Simulation summary

Within r2SCAN+rVV10, α-TiNBr is found to have an elastic constant C44 of 13.8 GPa, an elastic constant C55 of 15.1 GPa and an elastic constant C66 of 89.0 GPa.

Within DFT-r2SCAN, Ag8Au3 (#12) is found to have an elastic constant C46 of 0.6 GPa.

Within DFT-r2SCAN, Ba3WN4 (#61) is found to have an elastic constant C11 of 88.1 GPa, an elastic constant C12 of 20.9 GPa, an elastic constant C13 of 40.2 GPa, an elastic constant C22 of 68.3 GPa, an elastic constant C23 of 36.8 GPa and an elastic constant C33 of 106 GPa.

Within DFT-r2SCAN, Cu2MnHfS4 (#121) is found to have an elastic constant C11 of 91.7 GPa, an elastic constant C12 of 68.6 GPa, an elastic constant C13 of 64.4 GPa, an elastic constant C33 of 93.9 GPa, an elastic constant C44 of 21.5 GPa and an elastic constant C66 of 30.6 GPa.